{"compound": "BaMnCu2Ge", "space_group": "P4/nmm, #129", "method": "r2SCAN meta-GGA", "largest atomic moment [μB]": 3.98, "magnetisation [T]": 0.00, "size of the spin polarisation at Fermi level [%]": 0.00, "lead of parallel spins over the best other order [meV per magnetic atom]": -168}
{"compound": "Ni2MoO6", "space_group": "P4_2/mnm, #136", "method": "r2SCAN+U", "largest atomic moment [μB]": 1.10, "magnetisation [T]": 0.00, "lead of parallel spins over the best other order [meV per magnetic atom]": -9}
{"compound": "Mn5Al2Si3", "space_group": "P4/m, #83", "method": "r2SCAN meta-GGA", "largest atomic moment [μB]": 2.91, "magnetisation [T]": 0.00, "size of the spin polarisation at Fermi level [%]": 0.00, "lead of parallel spins over the best other order [meV per magnetic atom]": -41}
{"compound": "Ni2In2O5", "space_group": "P-1, #2", "method": "r2SCAN+U", "largest atomic moment [μB]": 1.67, "magnetisation [T]": 0.00, "lead of parallel spins over the best other order [meV per magnetic atom]": -73}